{"formula": "cubic MgPd2Bi", "sg": "No. 225", "xc": "PBE", "energy of formation [eV per atom]": -0.5}
{"formula": "LiVTc2O6", "sg": "P1", "xc": "r²SCAN+U", "energy of formation [eV per atom]": -2.0}
{"formula": "MnNb2O6", "sg": "C2/m", "xc": "r²SCAN+U", "energy of formation [eV per atom]": -2.8}
{"formula": "monoclinic La4O4SeS", "sg": "No. 13", "xc": "PBE", "energy of formation [eV per atom]": -3.1}
{"formula": "rhombohedral Cs3TaTe4", "sg": "No. 161", "xc": "r²SCAN", "energy of formation [eV per atom]": -1.0}
{"formula": "K4Mn3F12", "sg": "Cmmm", "xc": "PBE", "energy of formation [eV per atom]": -2.6}
{"formula": "Ca2Hg3In3", "sg": "Im-3m", "xc": "r²SCAN", "energy of formation [eV per atom]": -0.4}
{"formula": "orthorhombic TiNiP", "sg": "No. 62", "xc": "r²SCAN", "energy of formation [eV per atom]": -1.1}
{"formula": "hexagonal Na2Bi", "sg": "No. 190", "xc": "r²SCAN", "energy of formation [eV per atom]": -0.5}
{"formula": "NaMn2CrO6", "sg": "Cm", "xc": "r²SCAN+rVV10", "energy of formation [eV per atom]": -2.2}
{"formula": "cubic NaScIn2F6", "sg": "No. 225", "xc": "PBE", "energy of formation [eV per atom]": -2.8}
{"formula": "hexagonal ZrTaWB6", "sg": "No. 194", "xc": "r²SCAN", "energy of formation [eV per atom]": -0.6}